First-principles data

We ran PBEsol on rescaled r2SCAN geometries on the bound N–vacancy pair, with the vacancy on the Al site, in Ti2AlC (P63/mmc) (remark: not checked against measurements) and found that its log10 of the vacancies per host atom needed to trap half of the N (100 °C) is -3.0, its log10 of the vacancies per host atom needed to trap half of the N (400 °C) is -2.2 and its log10 of the vacancies per host atom needed to trap half of the N (800 °C) is -1.9.
We ran RPBE on rescaled r2SCAN geometries on the bound N–vacancy pair, with the vacancy on the C site, in V2AlC (P63/mmc) (remark: not checked against measurements) and found that its log10 of the vacancies per host atom needed to trap half of the N (100 °C) is -39.3, its log10 of the vacancies per host atom needed to trap half of the N (400 °C) is -22.0 and its log10 of the vacancies per host atom needed to trap half of the N (800 °C) is -14.0.